Task: estimate the PBE result for Mg2AsCl in R3m (remark: doubtful).
Answer: Voigt–Reuss–Hill shear modulus 6.91 GPa, polycrystalline Young's modulus (Hill) 19.07 GPa, C11 56.31 GPa, C12 43.82 GPa, C13 14.02 GPa and C33 23.92 GPa

Q: What does PBE give for CsCl-type LiPd?
A: The mean density of states in a window of roughly ±0.2 eV centred on E_F is 0.320 states/eV per atom, the mean Fermi velocity ⟨v_F⟩ is 7.815 10⁵ m/s and the total-energy difference E − E_P-6m2 is 22.97 meV atom⁻¹.

Task: estimate the PBE result for rock-salt YP.
Answer: mean density of states in a window of roughly ±0.2 eV centred on E_F 0.106 states/eV per atom, Voigt–Reuss–Hill shear modulus 59.16 GPa, polycrystalline Young's modulus (Hill) 144.3 GPa, C11 199.9 GPa, C12 28.55 GPa and C44 45.98 GPa

Q: What does r²SCAN give for Hf4Al3C6 in P6_3/mmc?
A: The volume per atom is 11.9 A^3/atom.

Task: estimate the PBE result for Cu2GaAlSe4 in I-4.
Answer: calculated bandgap 0.40 eV
When CuAl0.5Ga0.5Se2 (alloy) is measured, the band gap is 2.21 eV (single crystal, 10 K, from A exciton series, wavelength-modulated reflectivity).

Q: What does HSE06 give for wurtzite AlSb?
A: The calculated minimum direct band gap is 1.480 eV.
Measurements on AlSb (F-43m) find a smallest direct gap of 2.27 eV (300 K).

Task: estimate the PW91 result for Mg4ZnO5 in R-3m.
Answer: electron effective mass m* 0.36 m_e

Task: estimate the PET-OMat-S (machine-learned potential) result for Pb2NbTiO6 in P4/mmm (+3.6% biaxial strain in the (110) plane).
Answer: E_strained − E_unstrained 26.98 meV atom⁻¹ and half-trace of the in-plane stress tensor (compression negative) 8.704 GPa

Q: What does PBE+D3(BJ) give for Al2TeSe in P-6m2?
A: The electron effective mass m* is 0.45 m_e.

Task: estimate the HSE06@PBE result for Hf2ZrS5Se in P3m1 (+1.5% biaxial strain in the (0001) plane).
Answer: calculated bandgap 1.65 eV

Q: What does rev-vdW-DF2 give for CsRbNaScF6 in P42/mmc?
A: The calculated bandgap is 6.93 eV.

Task: estimate the LDA result for In4Ga3N3Sb4 in Cm (at 1.5 GPa).
Answer: calculated bandgap 0.00 eV